Q: What does LAK give for substitutional chlorine on the oxygen site (Cl_O) (3-fold site) in LaTi2BiO6 (No. 155) (1-in-18 replacement) (remark: doubtful: it includes the strain energy of another functional's geometry)?
A: The substitution energy E_sub is 3.08 eV.

Q: What does DFT (PBE) give for the (001) surface of HfTiO4 (P2/c) (7.6 Å film)?
A: The ionization potential is 6.48 eV.

Task: estimate the HSE06@PBE result for the (100) facet of N-melilite (Y2Si3N4O3) (t_film = 7.6 Å).
Answer: computed minimum direct band gap 2.681 eV

Q: What does PET-OMAD-S+D3(BJ) (machine-learned potential) give for substitutional phosphorus on the selenium site (P_Se) in HfSe2 (hafnium diselenide) (No. 164) (-0.75% (0001) epitaxial strain, dopant fraction 1/18)?
A: The substitution energy E_sub is 1.77 eV.

Task: estimate the PET-OMat-S (machine-learned potential) result for an IrCoCdSi(110) slab (No. 99) (t_film = 4.0 Å).
Answer: specific surface energy 1.45 J/m2

Task: estimate the r2SCAN meta-GGA result for a two-dimensional crystal of ordered WSe1.5Te0.5 (No. 26) (thickness 1 layer).
Answer: computed minimum direct band gap 1.608 eV

Task: estimate the PBE+D3(BJ) result for Mg2SnBr6 (C2/m).
Answer: volume 29.3 Å^3/atom

Task: estimate the DFT (PBEsol) result for the (100) surface of NbW (Cmmm) (8.0 Å film).
Answer: work function 3.99 eV